With HSE06, we obtain for intermetallic MgLaPt2Al2 (P-3m1) a formation enthalpy of -1.07 eV/atom.